Calculated properties

YAgS2 (yttrium silver sulfide) in P2/m, no. 10, (1 0 0) surface plane, 6.5 Å film
functional: SevenNet-0 (machine-learned potential)
surface energy: 0.3 J/m2

Ca2MgS3 (calcium magnesium sulfide) in Immm, no. 71
functional: r2SCAN+D3(BJ)
energy of formation: -2.2 eV/atom

Ag-Cu compound Ag3Cu5 in P4mm, no. 99, palladium atom occupying a silver lattice site (Pd_Ag) (site 2 of 3), 1 in 12
functional: r2SCAN
density of states within about 0.4 eV of the Fermi level: 0.284 states/eV per atom

Cs2CuAuI6 (cesium copper gold iodide) in I4/mmm, no. 139, (1 0 0) surface plane, 12.1 Å film
functional: PBEsol
surface energy: 0.1 J/m2

PbCN2 in Pnma, no. 62, atomically thin sheet, 2 layers
functional: TPSS
ionization energy: 4.4 eV

CdZn3O4 in I-42m, (100) surface, 7.0 Å film
functional: r2SCAN
surface energy: 2.0 J/m2

Y-Cu-Ga compound YCu4Ga6 in P-6m2, no. 187, germanium atom occupying a gallium lattice site (Ge_Ga) (12-fold site), 1 in 18
functional: LDA
remark: doubtful: it includes the strain energy of another functional's geometry
substitution energy: 0.5 eV

ordered ScPt2Si0.5Ge0.5 in Amm2, no. 38
functional: PET-OMAD-S (machine-learned potential)
volume: 16 Å³/atom

LaPtPdIn, (10-10) film, about 8 Å thick, with Ce for the outermost La
functional: PBEsol
density of states within about 0.2 eV of the Fermi level: 1.625 states/eV per atom
spin polarisation near the Fermi level: 62.16 %
largest spin moment on one atom: 0.820 μB

ordered Zr0.5Ti1.5CS in P3m1, no. 156, neutral carbon on the sulfur site (C_S) (next to 6 Ti), 32-atom cell
functional: LDA
density of states within about 0.4 eV of the Fermi level: 0.329 states/eV per atom

Ru-Ir-Cu compound RuIrCu in P4/nmm, no. 129, (1 0 1) surface plane, 10.4 Å film
functional: HSE06
density of states within about 0.2 eV of the Fermi level: 0.668 states/eV per atom

YSc6N7 (yttrium scandium nitride) in Immm, no. 71, neutral missing scandium atom (v_Sc) (site 1 of 3), 28-atom cell
functional: r2SCAN
mean outward shift of the defect site's first shell of neighbours: 0.155 Å
largest shift of a host atom: 0.171 Å

LiNbO3-type ZnTiO3 in R3c, Ta substituting for Ti, 1 in 14
functional: DD-RSH-CAM
calculated widest gap near the Fermi level: 3.902 eV
net spin moment of the cell: 1 μB
largest spin moment on one atom: 0.279 μB
lab value: undoped ZnTiO3 (R-3): band gap 3.1 eV

Sr-Pd-Al compound SrPd2Al in R-3m, no. 166
functional: r2SCAN
energy of formation: -0.8 eV/atom

Li2BaSiSSe3 in Cm, no. 8
functional: HSE06
mean electron mass: 0.39 m_e

Sc2In3AlN6 (scandium indium aluminum nitride) in P31m, no. 157
functional: HSE06
calculated widest gap near the Fermi level: 2.505 eV
calculated gap between filled and empty levels: 2.505 eV

Ca2ZrPd9 in P4/mmm, neutral Pd vacancy (site 2 of 4), 24-atom cell
functional: HSE06
density of states within about 0.4 eV of the Fermi level: 0.280 states/eV per atom

Ca-Mg-Ag compound CaMg4Ag2 in P42/mnm, no. 136, (0 0 1) surface plane, 4.5 Å film
functional: HSE06
remark: doubtful: the k-mesh, or the interpolation on it, may be too coarse
work function: 3.6 eV

Nb3MoRu in Cmcm, (001) surface, 9.0 Å film
functional: r2SCAN+SOC
remark: doubtful: it includes the strain energy of another functional's geometry
surface energy: 2.7 J/m2

Sr-Ni-Al compound SrNi2Al9 in P6/mmm, no. 191, copper atom occupying a nickel lattice site (Cu_Ni), 1 in 12
functional: PBEsol
substitution energy: 1.6 eV

Mo-Pd compound MoPd2 in Cmcm, no. 63, (1 0 0) surface plane, 8.2 Å film
functional: SOGGA
work function: 5.0 eV

Sr2SnO4 in P42/ncm
functional: rev-vdW-DF2
remark: doubtful: it includes the strain energy of another functional's geometry
energy of formation: -2.6 eV/atom

Ta-V-Pt compound TaVPt14 in P4/mmm, no. 123, neutral missing platinum atom (Va_Pt) (site 2 of 5), 32-atom cell, from the pure elements
functional: PBEsol
defect formation energy: 0.8 eV

Ti-Ta-Al compound Ti5TaAl6 in Cmmm, no. 65, neutral missing titanium atom (v_Ti) (next to 8 Al and 4 Ti), 36-atom cell, from the pure elements
functional: MACE-MPA-0 (machine-learned potential)
defect formation energy: 1.9 eV